Simulation summary

With r2SCAN+rVV10, we obtain for the Mo(110)/wz-Al$_{0.67}$Sc$_{0.33}$N(0001)/Mo(110) heterostructure under short-circuit conditions (8 cation planes thick, ordered alloy with zigzag chains of the rarer cation, bcc Mo strained to fit the film, abrupt single-domain model, polarized from bottom to top, with one N vacancy in the outermost layer at the bottom interface, one per 83 Å², neutral cell) (remark: not checked against measurements) a distance from the emptied site to the nearest Sc (after relaxation) of 1.99 Å, a distance from the emptied site to the nearest N (after relaxation) of 2.92 Å, a distance from the emptied site to the nearest Mo (after relaxation) of 1.98 Å and a distance from the emptied site to the nearest Al (after relaxation) of 1.84 Å.